According to r²SCAN, Ge6Si5C3 (space group Cm, monoclinic) (uniaxially strained by +1% along [001]) has an a-axis lattice constant of 25.64 Å, a b-axis lattice constant of 3.577 Å, a length of lattice vector c of 5.206 Å, a density ρ of 4.343 g cm⁻³, an average nearest-neighbour interatomic distance of 2.072 Å and a shortest bond length from Si to its first coordination sphere of 1.914 Å. At the r2SCAN+rVV10 level, Ge4SeTe3 (space group Pmc21) shows an a-axis lattice constant of 8.250 Å, a b-axis lattice constant of 4.250 Å, a length of lattice vector c of 12.00 Å, a density ρ of 5.937 g cm⁻³, an average nearest-neighbour interatomic distance of 2.697 Å and a shortest bond length from Se to its first coordination sphere of 2.562 Å.